An As-vacancy complex in cubic diamond (carbon) (charge 0, spin 1/2, about C2h symmetry, nucleus: C with 4 C at 1.54 to 1.56 Å, 1.54 Å from the atom with the most spin, mean of 4 alike) was studied in HSE06, where its ¹³C hyperfine tensor eigenvalue with the smallest absolute value equals -4.62 MHz, its middle principal component of the carbon-13 HFC tensor (ordered by magnitude) equals -6.48 MHz, its A(¹³C) principal value (largest in magnitude) equals -6.90 MHz and its core-polarization contribution to the ¹³C isotropic hyperfine coupling constant equals 0.21 MHz. Within HSE06, Cl on C's site in 3C-SiC (F-43m) (3C polytype, charge +2, spin 1/2, about Td symmetry, nucleus: C with 4 Si at 1.88 to 1.89 Å, 5.25 Å from the atom with the most spin, mean of 4 alike) (remark: the cell is far too small for this state) is found to have a ¹³C hyperfine tensor eigenvalue with the smallest absolute value of 11.3 MHz, a middle principal component of the carbon-13 HFC tensor (ordered by magnitude) of 11.3 MHz, an A(¹³C) principal value (largest in magnitude) of 11.4 MHz and a core-polarization contribution to the ¹³C isotropic hyperfine coupling constant of 0.35 MHz.